Calculated properties

Crystal & Symmetry & Functional & Formation energy from the elements [eV per atom] \\
\hline
ordered Ba$_2$Si$_{0.5}$Ge$_{0.5}$S$_2$Se$_2$ & Pm & MACE-MPA-0 (machine-learned potential) & -1.50 \\